{"formula": "gas-phase reaction Si(NEtMe)(OMe)3 → Si(OMe)3 + NEtMe", "xc": "PBE0-D3(BJ)", "Si-L bond length in the reactant (L = leaving ligand, bound through N) [Å]": 1.699, "total WMBO to the leaving ligand": 0.84, "inverse compliance constant of the breaking bond [N/m]": 458, "QTAIM charge of the leaving ligand in the reactant [e]": -0.77, "unrelaxed electronic dissociation energy [kJ mol⁻¹]": 433}
{"formula": "rutile GeO₂", "sg": "P4₂/mnm, #136", "case": "Ga_Ge, N_defect = 1e20 cm^-3, charge state -1, free-carrier scattering omitted", "xc": "r2SCAN + T-matrix and Boltzmann transport", "remark": "this method missed its lab check on dopants that give free carriers; the defect's scattering is probably a little low", "300 K lattice thermal conductivity k⊥c [W/(m K)]": 43.1, "phonon thermal conductivity parallel to the c-axis at room temperature [W/(m K)]": 68.5}
{"formula": "EI fragmentation WCl₅(SH) + e⁻ → [SH]⁺ + WCl₅ + 2e⁻ (gas phase)", "xc": "r2SCAN-D4//ωB97X-D3(BJ)", "remark": "not checked against measurements", "0 K thermochemical limit for the reaction [eV]": 11.97}
{"formula": "β-Si₃N₄ (0001) slab with 6.0 surface NH₂ and 6.0 surface NH per square nanometer", "case": "etch step (*N)2(*NH)SiF + H2(g) → (*N)2SiHF···*NH2 (H2 adding across the Si-N back bond (to *NH)), lateral cell area of 1.50 nm²", "xc": "ωB97M-V//r2SCAN+rVV10 with a CCSD(T) cluster correction", "remark": "not checked against measurements", "adsorption energy of the unreacted molecule (negative = exothermic) [eV]": -0.04, "reaction energy relative to the separated reactants [eV]": 1.86}
{"formula": "α-cristobalite SiO2(101) with 4.9 NH2 per nm²", "case": "band of the Si-N stretch of NH2 bonded to Si (mixed with the motion of the slab's own bonds; rock of NH2 bonded to Si; 2 modes per cell) at the reacting site before the step N-H* + HfCl4 → N-HfCl3* + HCl, 1.6 nm² cell", "xc": "r2SCAN+rVV10", "remark": "such values missed their lab check in r2SCAN+rVV10; one of several forms of this termination", "lowest harmonic frequency in the band [cm-1]": 871, "harmonic wave number of the uppermost mode in the band [cm-1]": 899, "ν̃_harm (E ⊥ surface) [cm-1]": 899, "harmonic vibrational wavenumber for polarisation in the surface plane [cm-1]": 876}
{"formula": "non-crystalline In–Ga–Zn oxide with [In]:[Ga]:[Zn] = 1:1:4", "case": "O atom (bonded to 5 Zn; to 4 Zn without the defect; 2.77 Å from the defect) at interstitial H (charge -1; as H on metal; nearest metals Zn at 1.6 Å, Zn at 2.0 Å, Zn at 2.5 Å, Zn at 2.7 Å and Zn at 3.1 Å)", "xc": "r2SCAN", "remark": "not checked against measurements; a learned potential made the glass; usually not the lowest form at this charge; without the cell's charged background, about 0.2 eV higher per unit of positive charge; with the core hole its sign may differ", "initial-state ΔBE(O 1s) vs. the O mean in the defect-free film [eV]": -0.33, "initial-state O 1s core-level shift (CLS) from the same atom's binding energy in the pristine structure [eV]": -0.07}
{"formula": "(dimethylamino)silane on clean Pt(111)", "case": "coverage 0.94 per nm², reacted: split into SiC2H6N (on Pt) and 3 × H (on Pt), 3 Si-H bonds opened", "xc": "r2SCAN+rVV10", "nonlocal dispersion contribution to the adsorption energy [eV]": -0.47}
{"formula": "am-InGaZnO₄", "case": "O atom (bonded to 2 In and 2 Zn; 3.43 Å from the defect) at interstitial H (charge +1; as a hydroxyl; nearest metals Ga at 2.4 Å, In at 2.6 Å, Ga at 2.8 Å, Ga at 2.9 Å and Zn at 3.0 Å)", "xc": "LAK on r2SCAN geometries", "remark": "such values missed their lab check; a learned potential made the glass; includes a lasting rearrangement of the glass", "electric quadrupole coupling constant C_Q of the O-17 nucleus [MHz]": 2.80}